First-principles data

Formula & Symmetry & Functional & Result \\
\hline
AlSbO$_{3}$ & R$\bar{3}$ & r2SCAN+rVV10 & average partial charge on aluminum by Bader partitioning 2.60 e; average partial charge on antimony by Bader partitioning 1.91 e; average partial charge on oxygen by Bader partitioning -1.50 e \\
ZnP$_{4}$ & P4$_{1}$2$_{1}$2 & DFT-r2SCAN & average partial charge on zinc by Bader partitioning 0.77 e; average partial charge on phosphorus by Bader partitioning -0.19 e \\
C$_{28}$H$_{28}$MnN$_{6}$O$_{12}$ & P$\bar{1}$ & r2SCAN+rVV10 & average partial charge on nitrogen by Bader partitioning -1.37 e; average partial charge on hydrogen by Bader partitioning 0.32 e; average partial charge on manganese by Bader partitioning 1.56 e; average partial charge on carbon by Bader partitioning 0.46 e; average partial charge on oxygen by Bader partitioning -1.27 e \\
LiVFeSi & F$\bar{4}$3m & DFT-r2SCAN & average partial charge on lithium by Bader partitioning 0.81 e; average partial charge on vanadium by Bader partitioning 0.90 e; average partial charge on iron by Bader partitioning -0.99 e; average partial charge on silicon by Bader partitioning -0.71 e \\
HfRhPtAu & I$\bar{4}$m2 & DFT-r2SCAN & average partial charge on hafnium by Bader partitioning 1.90 e; average partial charge on rhodium by Bader partitioning -0.47 e; average partial charge on platinum by Bader partitioning -0.87 e; average partial charge on gold by Bader partitioning -0.56 e \\
Sr$_{2}$CuZn$_{3}$Ge$_{4}$ & P$\bar{4}$m2 & DFT-r2SCAN & average partial charge on strontium by Bader partitioning 1.38 e; average partial charge on copper by Bader partitioning -0.13 e; average partial charge on zinc by Bader partitioning 0.03 e; average partial charge on germanium by Bader partitioning -0.68 e \\
SrCeAs$_{2}$ & P6$_{3}$/mmc & r2SCAN+rVV10 & average partial charge on strontium by Bader partitioning 1.42 e; average partial charge on cerium by Bader partitioning 1.66 e; average partial charge on arsenic by Bader partitioning -1.54 e \\
KHf$_{2}$S$_{4}$ & P2/m & r2SCAN+rVV10 & average partial charge on potassium by Bader partitioning 0.83 e; average partial charge on hafnium by Bader partitioning 2.12 e; average partial charge on sulfur by Bader partitioning -1.27 e \\
ZrTi3Ru4 & Pmmm & DFT-r2SCAN & average partial charge on zirconium by Bader partitioning 1.54 e; average partial charge on titanium by Bader partitioning 1.45 e; average partial charge on ruthenium by Bader partitioning -1.47 e \\
Sr$_{2}$LaRh$_{9}$ & R$\bar{3}$m & DFT-r2SCAN & average partial charge on strontium by Bader partitioning 1.29 e; average partial charge on lanthanum by Bader partitioning 1.61 e; average partial charge on rhodium by Bader partitioning -0.47 e \\
Mg$_{6}$AlO$_{8}$ & Fm$\bar{3}$m & DFT-r2SCAN & average partial charge on magnesium by Bader partitioning 1.75 e; average partial charge on aluminum by Bader partitioning 2.57 e; average partial charge on oxygen by Bader partitioning -1.63 e \\
rhombohedral AgBiSe$_{2}$ & R$\bar{3}$m & DFT-r2SCAN & average partial charge on silver by Bader partitioning 0.41 e; average partial charge on bismuth by Bader partitioning 1.11 e; average partial charge on selenium by Bader partitioning -0.76 e \\
MgSnN$_{2}$ & I$\bar{4}$2d & DFT-r2SCAN & average partial charge on magnesium by Bader partitioning 1.70 e; average partial charge on tin by Bader partitioning 1.96 e; average partial charge on nitrogen by Bader partitioning -1.83 e \\
GdYAl$_{6}$ & P$\bar{6}$m2 & DFT-r2SCAN & average partial charge on gadolinium by Bader partitioning 1.22 e; average partial charge on yttrium by Bader partitioning 1.44 e; average partial charge on aluminum by Bader partitioning -0.44 e \\
CaLa$_{4}$Se$_{5}$ & I4/m & r2SCAN+rVV10 & average partial charge on calcium by Bader partitioning 1.45 e; average partial charge on lanthanum by Bader partitioning 1.55 e; average partial charge on selenium by Bader partitioning -1.53 e \\
Ca$_{8}$Rh$_{2}$Cu & Cm & DFT-r2SCAN & average partial charge on calcium by Bader partitioning 1.10 e; average partial charge on rhodium by Bader partitioning -3.29 e; average partial charge on copper by Bader partitioning -2.21 e \\